First-principles data

Calculations on orthorhombic Ru2InPb3 (Fmmm, orthorhombic) with r2SCAN (remark: doubtful: the cell and its end members may not have kept one structure) yield a mixing enthalpy with respect to P4/mmm RuIn2 and P4/mmm RuPb2 of 16.21 meV per atom.